Q: What does LDA give for Zr3O in P6322?
A: The calculated energy gap is 0.00 eV.

Q: What does mBJ give for In$_{4}$N$_{3}$P in Cm?
A: The calculated energy gap is 0.35 eV.

Q: What does mTASK give for Hf$_{3}$TiFe$_{8}$ in R3m (remark: doubtful)?
A: The electronic density of states near the Fermi level (within about 0.4 eV) is 0.460 states/eV per atom, the spin polarisation near the Fermi level is -6.35 % and the max. atomic spin moment m$_{s}$ is 2.516 Bohr magnetons.

Task: estimate the r²SCAN+D3(BJ) result for CdSbO$_{2}$F in P2$_{1}$/m (+1% [010] uniaxial strain).
Answer: hole eff. mass (directional harmonic avg.) 0.886 m₀, E(ε) − E(0) 0.528 meV per atom and uniaxial stress (+ tensile, − compressive) 1.078 GPa

Task: estimate the r²SCAN result for Nb$_{3}$Ir$_{2}$ in P4/mmm.
Answer: electronic density of states near the Fermi level (within about 0.2 eV) 0.895 states/eV per atom

Q: What does r²SCAN give for Pd$_{3}$Ni$_{2}$ in C2/c (FM state)?
A: The calculated energy gap is 0.00 eV.

Task: estimate the HSEsol result for SrPtGa6 in P4/mmm.
Answer: calculated energy gap 0.00 eV

Task: estimate the HSE06 result for MoAl$_{2}$ in I4/mmm (remark: without LO-TO splitting).
Answer: highest-frequency Γ mode without LO–TO splitting 317 cm⁻¹

Q: What does r²SCAN+rVV10+SOC give for SrNbO3 in P63mc (at 15 GPa)?
A: The calculated energy gap is 0.00 eV.

Q: What does PET-OMat-S+D3(BJ) (machine-learned potential) give for Ga$_{4}$AlBN$_{6}$ in R3?
A: The bulk modulus K is 199 GPa.

Q: What does HSE06 give for Mn$_{3}$Pt$_{2}$Fe$_{3}$ in R$\bar{3}$m (remark: not the ground state)?
A: The calculated energy gap is 0.00 eV.

Q: What does PBEsol give for NaHgPbSb in F$\bar{4}$3m?
A: The V/N is 27.3 Å³/atom.

Task: estimate the PBEsol result for Hf$_{2}$ReMn$_{3}$ in R$\bar{3}$m.
Answer: V/N 14.5 Å³/atom

Q: What does PBEsol give for MnBSi in P2$_{1}$/m?
A: The V/N is 9.7 Å³/atom.

Task: estimate the HSE06 result for Ba6MgAu in I4/mmm.
Answer: electronic density of states near the Fermi level (within about 0.2 eV) 1.116 states/eV per atom

Q: What does PBEsol give for RuFe2AlC in P4/mmm (spins parallel)?
A: The lattice constant a is 3.734 Å, the c lattice constant is 3.991 Å, the crystal density is 7.514 g/cc and the ⟨d$_{NN}$⟩ is 2.047 Å.

Q: What does r²SCAN+D3(BJ) give for WTiSSe$_{3}$ in C2/m?
A: The mean distance d$_{avg}$ of the 6 nearest atoms from the Ti site is 2.534 Å.

Q: What does r²SCAN give for TiAgCu2 in Pmm2?
A: The crystal density is 8.222 g/cc, the ⟨d$_{NN}$⟩ is 2.595 Å, the lattice constant a is 2.754 Å, the unit-cell edge length b is 8.868 Å, the c lattice constant is 4.679 Å and the mean distance d$_{avg}$ of the 12 nearest atoms from the Ti site is 2.769 Å.

Q: What does MACE-MPA-0 (machine-learned potential) give for Hf2NbMn3 in R-3m?
A: The lowest Γ-point phonon frequency excluding acoustic modes (imaginary reported as negative) is 100.9 cm⁻¹.

Task: estimate the LDA result for PbBi$_{2}$O$_{6}$ in P$\bar{3}$1m (remark: doubtful: it includes the strain energy of another functional's geometry).
Answer: ΔH$_{f}$ -1.18 eV atom⁻¹

Q: What does optPBE-vdW give for Sc$_{2}$Si$_{3}$ in Immm?
A: The electronic density of states near the Fermi level (within about 0.2 eV) is 0.258 states/eV per atom.

Task: estimate the r²SCAN+rVV10+SOC result for CCl$_{3}$F$_{3}$Pb in C2/m.
Answer: ΔH$_{f}$ -1.19 eV atom⁻¹

Task: estimate the PBEsol result for SrPb$_{2}$Te$_{3}$ in P$\bar{3}$m1.
Answer: hole eff. mass (directional harmonic avg.) 0.229 m₀, G$_{VRH}$ 23.59 GPa, Young's modulus E in the Hill approximation 59.54 GPa, stiffness matrix element C11 71.16 GPa and stiffness matrix element C12 19.71 GPa

Task: estimate the PET-OMat-S (machine-learned potential) result for HgCdTe$_{2}$ in R3m.
Answer: V/N 36.7 Å³/atom

Task: estimate the PET-MAD-S 1.6 (machine-learned potential) result for CaAg$_{2}$PbSSe$_{3}$ in P1 (pressurized to 1 GPa).
Answer: V/N 25.0 Å³/atom

Task: estimate the r²SCAN result for Ni$_{2}$AgPb in P4/mmm.
Answer: bulk modulus K 131 GPa

Q: What does PET-OMat-S (machine-learned potential) give for Pd$_{2}$AgCu$_{2}$In in P$\bar{6}$m2 (pressurized to 16 GPa)?
A: The V/N is 14.1 Å³/atom.

Task: estimate the PBEsol result for Fe$_{6}$Co$_{2}$Pt$_{3}$Ni in Amm2 (+1.5% biaxial strain parallel to (100)).
Answer: V/N 12.3 Å³/atom

Task: estimate the PBEsol result for Ti6IrCu in Pm-3.
Answer: calculated energy gap 0.00 eV

Task: estimate the PET-OMAD-S (machine-learned potential) result for Hf$_{5}$Sb$_{4}$ in I4/m.
Answer: lowest Γ-point phonon frequency excluding acoustic modes (imaginary reported as negative) 57.29 cm⁻¹

Q: What does HSE12 give for CoTe in I4/m?
A: The calculated energy gap is 0.00 eV.

Q: What does LDA give for Sn$_{4}$GeSiC$_{2}$ in Pm (+4.5% [100] uniaxial strain)?
A: The electronic density of states near the Fermi level (within about 0.2 eV) is 0.245 states/eV per atom.